With DD-PBE0 on HSE06 geometries, we obtain for a pair made of the oxygen self-interstitial and a silicon-for-lanthanum substitution (Oᵢ–Si_La) in hexagonal lanthana in P3̄m1 (charge 0, spin 1/2, about C1 symmetry, nucleus: O with 4 La at 2.31 to 2.54 Å, part of the defect, 5.75 Å from the atom with the most spin) (remark: this charge is never the stable one) an isotropic hyperfine parameter a for ¹⁷O of 0.00 MHz, an anisotropic ¹⁷O hyperfine coupling constant b (A∥ = a + 2b) of -0.07 MHz, an oxygen-17 quadrupole coupling constant (QCC) of -1.20 MHz and a net unpaired spin inside the atomic Voronoi polyhedron of 0.000 electrons.
With PBEsol on HSE06 geometries, we obtain for a pair made of an oxygen-site vacancy and a tantalum-for-hafnium substitution (VO–TaHf) in HfZrO₄ (HZO) in Pc (polar orthorhombic phase, Hf and Zr in alternate (001) planes, charge -2, spin 1/2, on the O site with 1 Hf and 2 Zr at a mean 2.11 Å, about C1 symmetry, nucleus: O with 1 Hf at 2.05 Å, 1 Ta at 2.12 Å and 1 Zr at 2.15 Å, 2.12 Å from the atom with the most spin) an isotropic hyperfine parameter a for ¹⁷O of -3.82 MHz, an anisotropic ¹⁷O hyperfine coupling constant b (A∥ = a + 2b) of -4.19 MHz and a net unpaired spin inside the atomic Voronoi polyhedron of 0.042 electrons.
Calculations on an indium-for-hafnium substitution (InHf) in HfO₂ (hafnia) in Pca2₁ (charge -2, spin 1/2, about C1 symmetry, nucleus: O with 3 Hf at 2.09 to 2.20 Å and 1 In at 2.41 Å, 2.41 Å from the atom with the most spin) with DD-PBE0 on HSE06 geometries (remark: this charge is never the stable one; the electron may be partly the host's own) yield an isotropic hyperfine parameter a for ¹⁷O of -40.9 MHz, an anisotropic ¹⁷O hyperfine coupling constant b (A∥ = a + 2b) of -3.05 MHz, an oxygen-17 quadrupole coupling constant (QCC) of -1.18 MHz and a net unpaired spin inside the atomic Voronoi polyhedron of 0.035 electrons.
With DFT-HSE06, we obtain for Os on Ti's site in tetragonal SrTiO3 in I4/mcm (charge -1, spin 1/2, about C4h symmetry, nucleus: O with 2 Ti at 1.93 to 1.99 Å and 2 Sr at 2.68 to 2.69 Å, 4.46 Å from the atom with the most spin, mean of 4 alike) (remark: some of the distortion may be the host's own) an isotropic hyperfine parameter a for ¹⁷O of -0.53 MHz, an anisotropic ¹⁷O hyperfine coupling constant b (A∥ = a + 2b) of -0.59 MHz, an oxygen-17 quadrupole coupling constant (QCC) of -1.11 MHz, a η_EFG of 0.09, a net unpaired spin inside the atomic Voronoi polyhedron of 0.003 electrons and a l = 1 component of the spin population in the atom's PAW sphere of 0.002 electrons.
With r²SCAN on HSE06 geometries, we obtain for B on Mg's site next to Na on Mg's site in MgO in Fm-3m (charge -1, spin 1/2, about Cs symmetry, nucleus: O with 5 Mg at 1.96 to 2.05 Å, 2.76 Å from the atom with the most spin) (remark: in a test radical the isotropic part was over 25% off the all-electron value) an isotropic hyperfine parameter a for ¹⁷O of -41.0 MHz and an anisotropic ¹⁷O hyperfine coupling constant b (A∥ = a + 2b) of -4.21 MHz.
Calculations on a pair made of an oxygen-site vacancy and an oxygen-site vacancy (VO–VO) in beta-gallium(III) oxide in C2/m (charge +1, spin 1/2, on the O site with 3 Ga at a mean 1.91 Å and the O site with 3 Ga at a mean 1.87 Å, about C1 symmetry, nucleus: O with 3 Ga at 1.85 to 1.95 Å, 1.9 Å from the atom with the most spin) with PBEsol on HSE06 geometries (remark: this charge is never the stable one) yield an isotropic hyperfine parameter a for ¹⁷O of -21.1 MHz, an anisotropic ¹⁷O hyperfine coupling constant b (A∥ = a + 2b) of -5.94 MHz, an oxygen-17 quadrupole coupling constant (QCC) of 6.73 MHz and a net unpaired spin inside the atomic Voronoi polyhedron of 0.040 electrons.
With DFT-HSE06, we obtain for Ge on Hf's site in HfSiO4 in I41/amd (charge +1, spin 1/2, about C1 symmetry, nucleus: O with 1 Si at 1.67 Å and 1 Hf at 2.16 Å, with the most spin) an isotropic hyperfine parameter a for ¹⁷O of -48.2 MHz, an anisotropic ¹⁷O hyperfine coupling constant b (A∥ = a + 2b) of -115 MHz, an oxygen-17 quadrupole coupling constant (QCC) of -12.6 MHz, a η_EFG of 0.67, a net unpaired spin inside the atomic Voronoi polyhedron of 0.737 electrons and a s-orbital spin population in the atom's PAW sphere of 0.011 electrons.
With DD-PBE0 on HSE06 geometries, we obtain for Mg on Zr's site next to Y on Zr's site in monoclinic ZrO2 in P21/c (charge 0, spin 1/2, about C1 symmetry, nucleus: O with 1 O at 1.32 Å, 1 Mg at 2.30 Å and 1 Zr at 2.32 Å, with the most spin) an isotropic hyperfine parameter a for ¹⁷O of -36.8 MHz, an anisotropic ¹⁷O hyperfine coupling constant b (A∥ = a + 2b) of -80.6 MHz and a net unpaired spin inside the atomic Voronoi polyhedron of 0.452 electrons.
With r²SCAN on HSE06 geometries, we obtain for a pair made of a nitrogen-for-oxygen substitution and a fluorine-for-oxygen substitution (NO–FO) in α-aluminum oxide in R3̄c (charge +1, spin 1/2, about C1 symmetry, nucleus: O with 4 Al at 1.87 to 1.97 Å, 2.65 Å from the atom with the most spin) (remark: in a test radical the isotropic part was over 25% off the all-electron value) an isotropic hyperfine parameter a for ¹⁷O of -5.65 MHz and an anisotropic ¹⁷O hyperfine coupling constant b (A∥ = a + 2b) of -4.18 MHz.
With PBEsol on HSE06 geometries, we obtain for a pair made of an aluminum-for-silicon substitution and an aluminum-for-silicon substitution (AlSi–AlSi) in Si₂N₂O (disilicon dinitride oxide) in Cmc2₁ (charge -1, spin 1/2, about C1 symmetry, nucleus: O with 2 Si at 1.62 to 1.63 Å, 2.71 Å from the atom with the most spin) an isotropic hyperfine parameter a for ¹⁷O of -2.06 MHz, an anisotropic ¹⁷O hyperfine coupling constant b (A∥ = a + 2b) of -5.15 MHz, an oxygen-17 quadrupole coupling constant (QCC) of -4.89 MHz and a net unpaired spin inside the atomic Voronoi polyhedron of 0.030 electrons.
Calculations on a pair made of a nitrogen-for-oxygen substitution and a hafnium-for-yttrium substitution (NO–HfY) in bixbyite yttria (charge -1, spin 1/2, on the Y site with 6 O at a mean 2.28 Å, about C1 symmetry, nucleus: O with 4 Y at 2.22 to 2.29 Å, 4.16 Å from the atom with the most spin) with DFT-HSE06 yield an isotropic hyperfine parameter a for ¹⁷O of -16.2 MHz, an anisotropic ¹⁷O hyperfine coupling constant b (A∥ = a + 2b) of -3.45 MHz, an oxygen-17 quadrupole coupling constant (QCC) of -0.89 MHz, a η_EFG of 0.88, a net unpaired spin inside the atomic Voronoi polyhedron of 0.066 electrons and a s-orbital spin population in the atom's PAW sphere of 0.002 electrons.
With DFT-HSE06, we obtain for a pair made of a nitrogen-for-oxygen substitution and a fluorine-for-oxygen substitution (NO–FO) in ZrSiO₄ (zirconium silicate) in I4₁/amd (charge +1, spin 1/2, about Cs symmetry, nucleus: O with 1 Si at 1.63 Å and 2 Zr at 2.12 to 2.30 Å, 2.78 Å from the atom with the most spin, mean of 2 alike) an isotropic hyperfine parameter a for ¹⁷O of -10.2 MHz, an anisotropic ¹⁷O hyperfine coupling constant b (A∥ = a + 2b) of -4.47 MHz, an oxygen-17 quadrupole coupling constant (QCC) of -2.72 MHz, a η_EFG of 0.89, a net unpaired spin inside the atomic Voronoi polyhedron of 0.025 electrons and a s-orbital spin population in the atom's PAW sphere of 0.001 electrons.
With DD-PBE0 on HSE06 geometries, we obtain for a silver-for-silicon substitution (AgSi) in alpha-quartz silica in P3₂21 (charge +1, spin 1, about C1 symmetry, nucleus: O with 2 Si at 1.60 to 1.62 Å, 2.54 Å from the atom with the most spin) (remark: a lower, rearranged state exists; may be spin-contaminated) an isotropic hyperfine parameter a for ¹⁷O of -2.15 MHz, an anisotropic ¹⁷O hyperfine coupling constant b (A∥ = a + 2b) of -4.86 MHz, an oxygen-17 quadrupole coupling constant (QCC) of -5.38 MHz and a net unpaired spin inside the atomic Voronoi polyhedron of 0.048 electrons.
Calculations on Rh on Zn's site in wurtzite ZnO in P63mc (charge +1, spin 1, about C3v symmetry, nucleus: O with 4 Zn at 1.96 to 1.98 Å, 4.97 Å from the atom with the most spin, mean of 6 alike) with DFT-HSE06 yield an isotropic hyperfine parameter a for ¹⁷O of -1.46 MHz, an anisotropic ¹⁷O hyperfine coupling constant b (A∥ = a + 2b) of -0.45 MHz, an oxygen-17 quadrupole coupling constant (QCC) of -0.26 MHz, a η_EFG of 0.61, a net unpaired spin inside the atomic Voronoi polyhedron of 0.004 electrons and a l = 1 component of the spin population in the atom's PAW sphere of 0.004 electrons.
With r²SCAN on HSE06 geometries, we obtain for a cobalt-for-titanium substitution (CoTi) in anatase (titanium dioxide) (charge +1, spin 1, about Cs symmetry, nucleus: O with 3 Ti at 1.92 to 1.99 Å, 4.22 Å from the atom with the most spin, mean of 2 alike) (remark: a lower, rearranged state exists; in a test radical the isotropic part was over 25% off the all-electron value) an isotropic hyperfine parameter a for ¹⁷O of -3.39 MHz and an anisotropic ¹⁷O hyperfine coupling constant b (A∥ = a + 2b) of -2.59 MHz.
Calculations on a pair made of a fluorine-for-oxygen substitution and a fluorine-for-oxygen substitution (FO–FO) in hexagonal germania (charge +1, spin 1/2, about C1 symmetry, nucleus: O with 3 Ge at 1.82 to 2.08 Å, 2.08 Å from the atom with the most spin) with PBEsol on HSE06 geometries (remark: this charge is never the stable one) yield an isotropic hyperfine parameter a for ¹⁷O of -112 MHz, an anisotropic ¹⁷O hyperfine coupling constant b (A∥ = a + 2b) of -12.2 MHz, an oxygen-17 quadrupole coupling constant (QCC) of 7.34 MHz and a net unpaired spin inside the atomic Voronoi polyhedron of 0.090 electrons.